First-principles data

Calculations on a Zn atom (bonded to 4 O at 1.89 to 2.15 Å) in reduced-density amorphous InGaZnO<sub>4</sub> (ρ = 4.75 g cm⁻³) (defect-free, melt-quenched sample 1) with LAK on r2SCAN geometries (remark: such values missed their lab check; a learned potential made the glass) yield a ⁶⁷Zn quadrupolar coupling constant C_Q of 29.8 MHz.